DFT results

Within a collision-limit estimate on ωB97M-V//PBE0-D3(BJ), the gas-phase reaction InCl3(CO) → InCl3 + CO (remark: not checked against measurements; at the collision or kT/h limit) is found to have a log10 of an upper bound on the high-pressure rate constant in s⁻¹ (200 °C) of 13.0.

the gas-phase reaction AuCl(OH2) → AuCl + H2O was studied in a collision-limit estimate on ωB97M(2)//PBE0-D3(BJ) (remark: not checked against measurements), where its log10 of an upper bound on the high-pressure rate constant in s⁻¹ (200 °C) equals 4.0, its log10 of an upper bound on the high-pressure rate constant in s⁻¹ (300 °C) equals 6.1 and its log10 of an upper bound on the high-pressure rate constant in s⁻¹ (400 °C) equals 7.7.

Within a collision-limit estimate on ωB97M-V//PBE0-D3(BJ), the gas-phase reaction MgCp2(OH2) → MgCp2 + H2O (remark: not checked against measurements) is found to have a log10 of an upper bound on the high-pressure rate constant in s⁻¹ (200 °C) of 12.9.

the gas-phase reaction TiH → Ti + H was studied in a collision-limit estimate on ωB97M(2)//PBE0-D3(BJ) (remark: not checked against measurements; a ground state's spin is unsure), where its log10 of an upper bound on the high-pressure rate constant in s⁻¹ (200 °C) equals -8.7, its log10 of an upper bound on the high-pressure rate constant in s⁻¹ (300 °C) equals -4.6 and its log10 of an upper bound on the high-pressure rate constant in s⁻¹ (400 °C) equals -1.7.

Within a collision-limit estimate on PBE0-D3(BJ), the gas-phase reaction TiMe3 → TiMe2 + Me (remark: not checked against measurements) is found to have a log10 of an upper bound on the high-pressure rate constant in s⁻¹ (200 °C) of -11.2, a log10 of an upper bound on the high-pressure rate constant in s⁻¹ (300 °C) of -6.1 and a log10 of an upper bound on the high-pressure rate constant in s⁻¹ (400 °C) of -2.6.

Within a collision-limit estimate on ωB97M(2)//PBE0-D3(BJ), the gas-phase reaction BMe2(NiPr2) → BMe2 + NiPr2 (remark: not checked against measurements) is found to have a log10 of an upper bound on the high-pressure rate constant in s⁻¹ (200 °C) of -34.6, a log10 of an upper bound on the high-pressure rate constant in s⁻¹ (300 °C) of -24.9 and a log10 of an upper bound on the high-pressure rate constant in s⁻¹ (400 °C) of -18.1.

Within a collision-limit estimate on ωB97M(2)//PBE0-D3(BJ), the gas-phase reaction HfF4(C2H4) → HfF4 + C2H4 (remark: not checked against measurements) is found to have a log10 of an upper bound on the high-pressure rate constant in s⁻¹ (200 °C) of 12.6.

Within a collision-limit estimate on r²SCAN-D4//PBE0-D3(BJ), the gas-phase reaction [AlCl2(NH2)]2 → 2 AlCl2(NH2) (remark: not checked against measurements) is found to have a log10 of an upper bound on the high-pressure rate constant in s⁻¹ (200 °C) of -10.4, a log10 of an upper bound on the high-pressure rate constant in s⁻¹ (300 °C) of -5.0 and a log10 of an upper bound on the high-pressure rate constant in s⁻¹ (400 °C) of -1.1.

the gas-phase reaction [Li(NH2)]2 → 2 Li(NH2) was studied in a collision-limit estimate on CCSD(T)//PBE0-D3(BJ) (remark: not checked against measurements), where its log10 of an upper bound on the high-pressure rate constant in s⁻¹ (200 °C) equals -10.0, its log10 of an upper bound on the high-pressure rate constant in s⁻¹ (300 °C) equals -5.2 and its log10 of an upper bound on the high-pressure rate constant in s⁻¹ (400 °C) equals -1.8.

Within a collision-limit estimate on ωB97M-V//PBE0-D3(BJ), the gas-phase reaction SnH3(OMe) → SnH2(OMe) + H (remark: not checked against measurements) is found to have a log10 of an upper bound on the high-pressure rate constant in s⁻¹ (200 °C) of -17.1, a log10 of an upper bound on the high-pressure rate constant in s⁻¹ (300 °C) of -11.2 and a log10 of an upper bound on the high-pressure rate constant in s⁻¹ (400 °C) of -7.0.

the gas-phase reaction Ga(NEtMe)3 → Ga(NEtMe)2 + NEtMe was studied in a collision-limit estimate on ωB97M(2)//PBE0-D3(BJ) (remark: not checked against measurements), where its log10 of an upper bound on the high-pressure rate constant in s⁻¹ (200 °C) equals -13.8, its log10 of an upper bound on the high-pressure rate constant in s⁻¹ (300 °C) equals -7.8 and its log10 of an upper bound on the high-pressure rate constant in s⁻¹ (400 °C) equals -3.6.

Within a collision-limit estimate on CCSD(T)//PBE0-D3(BJ), the gas-phase reaction [In(NHMe)3]2 → 2 In(NHMe)3 (remark: not checked against measurements) is found to have a log10 of an upper bound on the high-pressure rate constant in s⁻¹ (200 °C) of -2.3, a log10 of an upper bound on the high-pressure rate constant in s⁻¹ (300 °C) of 1.7 and a log10 of an upper bound on the high-pressure rate constant in s⁻¹ (400 °C) of 4.4.

Within a collision-limit estimate on PBE0-D3(BJ), the gas-phase reaction TiCl3(OH) → TiCl2(OH) + Cl (remark: not checked against measurements) is found to have a log10 of an upper bound on the high-pressure rate constant in s⁻¹ (200 °C) of -24.6, a log10 of an upper bound on the high-pressure rate constant in s⁻¹ (300 °C) of -17.4 and a log10 of an upper bound on the high-pressure rate constant in s⁻¹ (400 °C) of -12.3.

Within a collision-limit estimate on PBE0-D3(BJ), the gas-phase reaction Mn(CO)5 → Mn(CO)4 + CO (remark: not checked against measurements; a ground state's spin is unsure) is found to have a log10 of an upper bound on the high-pressure rate constant in s⁻¹ (200 °C) of -1.5, a log10 of an upper bound on the high-pressure rate constant in s⁻¹ (300 °C) of 1.9 and a log10 of an upper bound on the high-pressure rate constant in s⁻¹ (400 °C) of 4.3.

the gas-phase reaction La(OEt)3 → La(OEt)2 + OEt was studied in a collision-limit estimate on ωB97M(2)//PBE0-D3(BJ) (remark: not checked against measurements), where its log10 of an upper bound on the high-pressure rate constant in s⁻¹ (200 °C) equals -29.9, its log10 of an upper bound on the high-pressure rate constant in s⁻¹ (300 °C) equals -21.4 and its log10 of an upper bound on the high-pressure rate constant in s⁻¹ (400 °C) equals -15.3.

the gas-phase reaction [Zr(NH2)4]2 → 2 Zr(NH2)4 was studied in a collision-limit estimate on ωB97M-V//PBE0-D3(BJ) (remark: not checked against measurements), where its log10 of an upper bound on the high-pressure rate constant in s⁻¹ (200 °C) equals 3.2, its log10 of an upper bound on the high-pressure rate constant in s⁻¹ (300 °C) equals 6.3 and its log10 of an upper bound on the high-pressure rate constant in s⁻¹ (400 °C) equals 8.5.